Calculated properties

orthorhombic Ca2 O3 Sc1 (Immm) was studied in HSE06, where its calculated band gap equals 0.00 eV. Ba3P2O2Te6 (P-3m1) was studied in HSE06, where its calculated band gap equals 0.45 eV. Within SOGGA11, Ta2TiW3 (Cmmm) is found to have a calculated band gap of 0.00 eV. monoclinic Cs3 Rb5 S4 (Pm) was studied in HSE06, where its calculated band gap equals 2.88 eV. tetragonal Al1 Nb1 O4 (I4̄m2) (ε_biax = +2% in the (001) plane, all other strains zero) was studied in M08-HX, where its calculated band gap equals 6.21 eV. Within mBEEF, rhombohedral Cu1 La1 Pd1 Zn1 (R3m) (-2.4% isotropic strain within the (112̄0) plane) is found to have a calculated band gap of 0.00 eV. orthorhombic S1 Ta6 Te3 (Amm2) (uniaxial strain ε = -1% along [010]) was studied in HISS+SOC, where its calculated band gap equals 0.00 eV. Within rev-vdW-DF2, monoclinic Bi1 Sb2 Sc1 Se2 Te4 (Pm) (ε_biax = +1.5% in the (010) plane, all other strains zero) is found to have a calculated band gap of 0.58 eV. Mg2SiS4 (I-42m) was studied in DD-r2SCANH, where its calculated band gap equals 5.75 eV. Within B1WC, monoclinic Br5 Cl1 Ge2 Sr1 (Cm) is found to have a calculated band gap of 3.44 eV. Within PBEsol, orthorhombic B2 Fe1 (Pnma) (at a pressure of 10 GPa) is found to have a calculated band gap of 0.44 eV. Within r2SCAN, rhombohedral Mg2 S3 Te1 Zn2 (R3m) is found to have a calculated band gap of 0.81 eV. trigonal Hf1 N2 Zn1 (P3m1) (at a pressure of 10 GPa) was studied in r2SCAN, where its calculated band gap equals 2.72 eV. orthorhombic Ti1 Zn1 (Cmmm) was studied in TM, where its calculated band gap equals 0.00 eV. magnetite (Fe3O4) (Fd-3m) (at 5 GPa) was studied in HSE06, where its calculated band gap equals 0.00 eV. Within DD-r2SCANH, trigonal K1 Rh1 S2 (P3̄m1) is found to have a calculated band gap of 2.10 eV.